DFT results

Task: estimate the DFT-LDA result for MgIrSb in F4̄3m.
Answer: computed band gap 0.00 eV